When the neutral Co vacancy (V_Co) in alpha-CoNaO2 (28-atom cell) is calculated with DFT (PBEsol), the mean outward shift of the defect site's first shell of neighbours is 0.214 Å and the largest shift of a host atom is 0.228 Å.
We ran WC on the neutral Ca vacancy (V_Ca) in CaF2 (Fm-3m) (24-atom cell, F-rich) and found that its formation energy is 1.74 eV.